At the r²SCAN level, amorphous Zr<sub>61</sub>Ni<sub>39</sub> with one Ni atom replaced by Al (average over sites) (remark: not checked against measurements; a learned potential made the glass; some hops differ from the host atom's; only 2 sites gave a value; sites were chosen for an easy hop of the host's atom) shows an E<sub>b</sub>(solute–V_Ni), neighbouring pair, positive for attraction of -0.16 eV.
At the PBEsol on r2SCAN geometries level, amorphous Ni<sub>60</sub>Nb<sub>40</sub> with one Ni atom replaced by Al (average over sites) (remark: not checked against measurements; a learned potential made the glass; only 1 site gave a value; sites were chosen for an easy hop of the host's atom) shows an E<sub>b</sub>(solute–V_Ni), neighbouring pair, positive for attraction of 0.05 eV and a barrier to jump into a neighbouring Ni vacancy of 0.04 eV.